{"formula": "single Zn atom on free-standing monolayer 1H-TaS₂ with one S of the top layer substituted by O", "case": "at the transition state for passing through", "xc": "rev-vdW-DF2", "shortest Zn–Ta interatomic distance [angstrom]": 2.58, "sheet distortion energy (E_dist) [eV]": 3.76}